Simulation summary

At the r2SCAN+rVV10 level, Fm-3m KCl(100) on Imma SiB3(100) shows a work of separation of 0.438 J/m2, a shortest film–substrate distance of 1.93 angstrom and a dipole potential step across the interface of -2.62 eV.
According to r2SCAN+rVV10, a Pd2B (110)/SnO2 (110) junction, coincidence cell 2 (remark: this method failed a lab check: work of separation) has a work of separation of 1.45 J/m2.